DFT results

| Crystal | Symmetry | Case | Theory | Result | measured |
|---|---|---|---|---|---|
| tetragonal Na2Ca(OH)2S·6H2O | #99 | - | r²SCAN+rVV10 | density 1.88 g/cm3; energy above the convex hull of competing phases 65 meV per atom; cohesive energy per atom 3.66 eV atom⁻¹ | - |
| orthorhombic LiTiF3 | #70 | - | r²SCAN+U | density 3.03 g/cm3; energy above the convex hull of competing phases 105 meV per atom | - |
| tetragonal Ti3ZnSb2 | #115 | - | DFT (r2SCAN) | density 6.73 g/cm3; energy above the convex hull of competing phases 145 meV per atom; cohesive energy per atom 3.82 eV atom⁻¹; electronic density of states at the Fermi level N(E_F) 0.72 per eV per atom | - |
| cubic Li4Ge3O8 | #213 | nonmagnetic calculation | r²SCAN+U | density 4.57 g/cm3 | - |
| rhombohedral Ca8Sc2Pd30Ge5 | #166 | - | DFT (r2SCAN) | density 8.24 g/cm3; energy above the convex hull of competing phases 30 meV per atom; cohesive energy per atom 4.42 eV atom⁻¹; electronic density of states at the Fermi level N(E_F) 0.23 per eV per atom | - |
| rhombohedral CaSi5P5F2 | #160 | - | r²SCAN+rVV10 | density 2.51 g/cm3; energy above the convex hull of competing phases 34 meV per atom; cohesive energy per atom 4.61 eV atom⁻¹ | - |
| Bi4Te2S | R-3m | - | r²SCAN+D4 | density 8.06 g/cm3; energy above the convex hull of competing phases 7 meV per atom; electronic density of states at the Fermi level N(E_F) 0.02 per eV per atom | density 8.44 g/cm³ (joséite-B) |
| orthorhombic CaTiN2 | #59 | - | DFT (r2SCAN) | density 3.61 g/cm3; cohesive energy per atom 5.73 eV atom⁻¹ | - |
| tetragonal ordered Ba0.5Ca0.5Te | #129 | - | r²SCAN+rVV10 | density 4.73 g/cm3; energy above the convex hull of competing phases 61 meV per atom; cohesive energy per atom 4.32 eV atom⁻¹ | - |
| Ti5Mo2C3N4 | R-3m | - | DFT (r2SCAN) | density 6.37 g/cm3; energy above the convex hull of competing phases 19 meV per atom; cohesive energy per atom 6.77 eV atom⁻¹; electronic density of states at the Fermi level N(E_F) 0.29 per eV per atom | - |
| CdI2-type TiCl2 | P-3m1 | - | DFT (r2SCAN) | density 2.84 g/cm3; energy above the convex hull of competing phases 10 meV per atom; cohesive energy per atom 4.23 eV atom⁻¹ | density 3.13 g/cm³ (298 K) |
| orthorhombic Nb2VN5 | #63 | - | DFT (r2SCAN) | density 5.28 g/cm3; energy above the convex hull of competing phases 174 meV per atom; cohesive energy per atom 6.07 eV atom⁻¹ | - |